compound & symmetry & theory & result \\
\hline
filled skutterudite Fe4CeAs12 & - & r²SCAN & band center ε_4s − E$_{F}$ of occupied As states -11.19 eV; arsenic 4p occupation number per atom 3.3; band center ε_4p − E$_{F}$ of occupied As states -3.76 eV \\
CFeNiSc$_{2}$ & P4/mmm, no. 123 & r²SCAN & stiffness matrix element C$_{11}$ 263 GPa; stiffness matrix element C$_{12}$ 45.6 GPa; stiffness matrix element C$_{13}$ 39.5 GPa; stiffness matrix element C$_{33}$ 332 GPa; stiffness matrix element C$_{44}$ 44.5 GPa; stiffness matrix element C$_{66}$ 51.9 GPa \\
Li4GaOsO6 & C2 & r²SCAN & heat of formation -1.93 eV per atom \\
Fe$_{4}$Mn$_{3}$ & I4/mmm, no. 139 & r²SCAN & relative change in magnetic moment per unit volumetric strain, (dM/M)/(dV/V) 0.86; hydrostatic bulk modulus 94.9 GPa \\
B$_{2}$Nb$_{2}$Ru$_{5}$Ta & P4/mbm, no. 127 & r²SCAN & mean atoms-in-molecules (AIM) charge on Ta 1.30 e; mean atoms-in-molecules (AIM) charge on Nb 1.36 e; mean atoms-in-molecules (AIM) charge on Ru -0.69 e; mean atoms-in-molecules (AIM) charge on B -0.27 e \\
AgCa$_{4}$Ga & C2/c, no. 15 & r²SCAN & V/N 31.9 A^3/atom \\
Co$_{2}$HfSc & Fm$\bar{3}$m, no. 225 & r²SCAN & stiffness matrix element C$_{11}$ 249 GPa; stiffness matrix element C$_{12}$ 73.9 GPa; stiffness matrix element C$_{44}$ 76.2 GPa \\
BiS$_{4}$ScTl$_{2}$ & P2/m, no. 10 & r2SCAN shifted to the HSE06 gap with spin–orbit coupling & n (E ∥ b, λ = 589 nm) 3.75; refractive index at 589 nm for light polarized at 50° to a 4.10; n at 589 nm along the indicatrix axis 33° from the crystallographic c axis 4.09 \\
F$_{2}$NNaO$_{4}$S$_{2}$ & P2$_{1}$/c, no. 14 & r2SCAN shifted to the HSE06 gap & RI (long-wavelength limit) 1.51; high-frequency dielectric constant 2.29; real part of the complex refractive index at 589 nm 1.52; double refraction at long wavelengths 0.067; Δn(589 nm) 0.072; constringence 72 \\
CoPdSb & P4/nmm, no. 129 & r²SCAN & Pd quadrupolar coupling constant C$_{Q}$ (absolute value) 69.2 MHz; highest NQR transition frequency for Pd 20.7 MHz; principal EFG component V$_{zz}$ at the Sb site -7.67 ×10²¹ V/m²; EFG asymmetry parameter η at the Sb site 0.00; Sb quadrupolar coupling constant C$_{Q}$ (absolute value) 101 MHz; highest NQR transition frequency for Sb 30.2 MHz \\
Ba$_{3}$Ga$_{4}$Sn$_{4}$ & Immm, no. 71 & r²SCAN & heat of formation -0.55 eV per atom \\
CoSn$_{8}$ & P$\bar{6}$2m, no. 189 & r²SCAN & Drude plasma frequency 4.94 eV; root-mean-square Fermi velocity 6.50 ×10⁵ m/s; ρ·λ 14.1 ×10⁻¹⁶ Ω m²; lowest free-carrier plasma energy 4.23 eV; maximum plasma energy ħω_p 6.12 eV; resistivity–mean free path product along the best axis 8.99 ×10⁻¹⁶ Ω m² \\
N$_{4}$NbY$_{2}$Zr & P2/m, no. 10 & r²SCAN & imaginary dielectric function ε$_{2}$ (interband only) at 3 eV 3.0; imaginary dielectric function ε$_{2}$ (interband only) at 5 eV 4.0 \\
Ca$_{2}$Mg$_{9}$Sr & R$\bar{3}$m, no. 166 & r²SCAN & electron population outside the atomic regions per formula unit 0.20 \\
CoIrRh$_{2}$ & Cm, no. 8 & r²SCAN & DOS(E$_{F}$) (with SOC) 0.98 per eV per atom; spin-orbit-corrected cohesive energy E$_{coh}$ 5.38 eV per atom \\
Bi$_{4}$Ca$_{12}$N$_{3}$P & Im$\bar{3}$m, no. 229 & r2SCAN+rVV10 & K$_{0}$ 55 GPa \\